Simulation summary

r2SCAN meta-GGA run on CaMg2F6(110) surface (P42/mnm, No. 136) finished: surface energy per unit area = 0.7 J/m^2
r²SCAN+rVV10 run on Cu2MgSnTe4(101) surface (I-4, No. 82) finished: surface energy per unit area = 0.5 J/m^2
r2SCAN meta-GGA run on ScNi4P2(110) surface (P42/mnm, No. 136), no spin finished: surface energy per unit area = 2.0 J/m^2
r2SCAN meta-GGA run on CdAlSbSe(11-20) surface (R3m, No. 160) finished: surface energy per unit area = 0.5 J/m^2